{"formula": "BaTiAs2O8", "sg": "P-3, no. 147", "case": "+3% biaxial strain in the (0001) plane", "xc": "MACE-MPA-0 (machine-learned potential)", "mean atomic volume [Å^3/atom]": 15.5}
{"formula": "Hf4Ga2GeC", "sg": "P-3m1, no. 164", "xc": "HSE06 hybrid DFT", "N(E) within ~0.2 eV of EF [states/eV per atom]": 0.443}
{"formula": "In2B2P3Sb", "sg": "R3m", "xc": "GGA-PBEsol", "N(E) within ~0.2 eV of EF [states/eV per atom]": 0.037}
{"formula": "Nb3Co4Ge4", "sg": "Immm, no. 71", "xc": "AM05", "N(E) within ~0.4 eV of EF [states/eV per atom]": 0.715}
{"formula": "TaMoRh8", "sg": "Cmmm, no. 65", "case": "+2% biaxial strain in the (001) plane", "xc": "r2SCAN meta-GGA", "N(E) within ~0.2 eV of EF [states/eV per atom]": 1.071, "strain energy Es [meV per atom]": 11.98, "⟨σ∥⟩ (tension positive) [GPa]": 6.468}
{"formula": "U2Cu2In", "sg": "P4/mbm, no. 127", "xc": "GGA-PBEsol", "remark": "not the ground state", "minimum optical phonon frequency ω_min at the Γ point (imaginary modes negative) [1/cm]": 23.46}
{"formula": "Au2ZnSnS4", "sg": "I-42m", "xc": "PET-MAD-S 1.6 (machine-learned potential)", "mean atomic volume [Å^3/atom]": 22.4}
{"formula": "CdMgSTe", "sg": "I-4m2", "xc": "GGA-PBEsol", "mean atomic volume [Å^3/atom]": 22.6}